CoPt5Cu4 in P4/mmm, (110) surface, 7.7 Å film
functional: DFT-PBEsol
magnetic moment per atom: 0.28 μB per atom

Ni6SbTe2 in I4mm
functional: HSE12
calculated E$_{gap}$: 0.00 eV

InAu$_4$Sc$_2$Mg in R-3m, No. 166
functional: PET-OMAD-S (machine-learned potential)
remark: without LO-TO splitting
highest-frequency Γ mode without LO–TO splitting: 259 1/cm

Zn$_3$Pt in Pm-3m, No. 221, cobalt-for-platinum substitution, site fraction 1/8
functional: DFT-PBEsol
density of electronic states g(E) within roughly 0.4 eV on either side of the Fermi level: 0.360 states/eV per atom